r2SCAN molecular dynamics gives the recoil ejection of H from the surface of α-cristobalite SiO2(101) with 2.4 OSiMe3 and 2.4 OH per nm² (5.152 eV primary knock-on atom H in the topmost position, 1 H–C bond to the slab, directed along the normal toward vacuum, 1.63 nm² cell, 0 K, one simulation) a height gained by the hydrogen atom after 1.83 fs of 0.53 Å, a height gained by the hydrogen atom after 4.37 fs of 1.05 Å, a height gained by the hydrogen atom after 8.33 fs of 1.55 Å, a height gained by the hydrogen atom after 13.99 fs of 2.04 Å and a height gained by the hydrogen atom after 20.91 fs of 2.53 Å.

ωB97M-V//ωB97X-D3(BJ) gives CHFI2⁺(g) dissociating from its rearranged geometry to CHFI⁺(g) and I(g) (remark: not checked against measurements) a D(0 K) of 0.80 eV.